First-principles data

Formula & Symmetry & System & Method & Distance between Mn and its nearest neighbor Se in the +2 charge state [angstrom] & Distance between Mn and its nearest neighbor Se in the 0 charge state [angstrom] \\
\hline
gamma-InSe & R3m & interstitial Mn & DD-RSH-CAM & 2.75 & 2.51 \\